Simulation summary

Task: estimate the DFT-PBEsol result for Hg1 K1 Na1 Te2 (space group I-4m2).
Answer: shear modulus (Hill average) 5.83 GPa, Young's modulus (Hill average) 15.94 GPa, elastic constant C11 39.59 GPa, elastic constant C12 9.77 GPa, elastic constant C13 11.89 GPa and elastic constant C33 33.46 GPa

Task: estimate the HSE03 result for Cu3 Rb1 S1 Se1 (space group P3m1).
Answer: calculated smallest direct gap 2.702 eV and hole mass (harmonic mean over directions) 0.741 m_e